Simulation summary

At the r2SCAN+rVV10 with HSE06 band edges level, TbMg (100) (Pm$\bar{3}$m)/InF$_{3}$ (10$\bar{1}$4) (R$\bar{3}$c) (remark: this method failed a lab check: a barrier's change between two metals on one substrate; 4f levels left out) shows an n-type Schottky barrier height of -0.188 eV and a p-type Schottky barrier height of 6.63 eV.